Calculated properties

Zn3STe2 in P3m1 / PBE / electron band mass: 0.09 m0
rhombohedral BaTiO3, under uniaxial strain of +1.6% in the [0001] direction / GLLB-SC / electron band mass: 1.32 m0; vs observed: unstrained BaTiO3 (phase not stated): electron mass = 10 m_e (smallest effective mass, slightly oxygen-deficient)